First-principles data

Task: estimate the DFT-r2SCAN result for trigonal PbSi3C2Ge2 in P3m1.
Answer: density of electronic states g(E) within roughly 0.2 eV on either side of the Fermi level 0.148 states/eV per atom

Task: estimate the HSE03 result for trigonal Al3NAsSb in P3m1.
Answer: calculated bandgap energy 0.00 eV

Task: estimate the GFN1-xTB (tight binding) result for trigonal Mo2SSe3 in P-3m1 (+0.75% equibiaxial strain in (0001)) (remark: doubtful: it relaxed to a cell whose proportions differ from the given one's by over 8%).
Answer: electron effective mass 0.98 m_e

Q: What does PBE+D3(BJ) give for tetragonal CdHgI4 in P-4m2 (-1.5% equibiaxial strain in (001)) (remark: without LO-TO splitting)?
A: The highest Γ-point phonon frequency is 164 cm-1.

Q: What does DFT-PBEsol give for trigonal Nb2C in P-3m1 (uniaxial [11-20] strain of +0.75%)?
A: The density of electronic states g(E) within roughly 0.2 eV on either side of the Fermi level is 0.453 states/eV per atom.

Task: estimate the PBE+D3(BJ) result for InGa2Sb2As in Imm2 (remark: doubtful: it includes the strain energy of another functional's geometry).
Answer: heat of formation -0.12 eV/atom

Task: estimate the PET-MAD-S 1.6 (machine-learned potential) result for monoclinic Sc4YN5 in C2/m.
Answer: Hill shear modulus 151.3 GPa, Young's modulus (Voigt–Reuss–Hill average) 354.1 GPa, VRH Poisson's ratio 0.170, polycrystalline longitudinal elastic wave velocity vl 9.000 km/s, S-wave velocity of the polycrystalline material 5.674 km/s and θD^el 812.8 K

Task: estimate the DFT (LDA) result for TiVO4 in I-4m2 (+1.5% biaxial strain in the (001) plane, other dimensions held).
Answer: density of electronic states g(E) within roughly 0.2 eV on either side of the Fermi level 0.543 states/eV per atom, spin polarisation in the vicinity of the Fermi level 82.37 %, maximum local spin moment 0.764 μB, E_strained − E_unstrained 7.823 meV/atom and avg. in-plane stress (+ = tension) 7.975 GPa

Task: estimate the DFT (LDA) result for cubic HgZn2Sn in F-43m.
Answer: volume per atom 19.6 A^3/atom

Task: estimate the r2SCAN+D3(BJ) result for trigonal Al2PAs in P3m1 (uniaxial [0001] strain of +3%).
Answer: calculated direct gap Eg,dir 2.488 eV

Task: estimate the PET-OMat-S (machine-learned potential) result for monoclinic InGa4AlN6 in Cm (remark: without LO-TO splitting).
Answer: highest Γ-point phonon frequency 700 cm-1

Q: What does PBE+D3(BJ) give for monoclinic Mo3ReS6Se2 in Cm (-1.5% equibiaxial strain in (100))?
A: The density of electronic states g(E) within roughly 0.4 eV on either side of the Fermi level is 0.222 states/eV per atom, the E_strained − E_unstrained is 5.829 meV/atom and the avg. in-plane stress (+ = tension) is -3.513 GPa.

Task: estimate the DFT-PBEsol result for WSn3O8 in Pmmm (+1% biaxial strain in the (100) plane).
Answer: density of electronic states g(E) within roughly 0.4 eV on either side of the Fermi level 0.297 states/eV per atom, E_strained − E_unstrained 1.422 meV/atom and avg. in-plane stress (+ = tension) 2.195 GPa

Task: estimate the DFT-PBE result for hexagonal LiBaBi in P-62m.
Answer: stiffness matrix element C13 18.48 GPa, stiffness matrix element C33 55.25 GPa and stiffness matrix element C44 22.77 GPa

Task: estimate the MACE-MPA-0 (machine-learned potential) result for rhombohedral Au5Sb in R32.
Answer: heat of formation 0.03 eV/atom

Task: estimate the DFT-PBE result for monoclinic Pt2Te2SeS in Pm.
Answer: heat of formation -0.35 eV/atom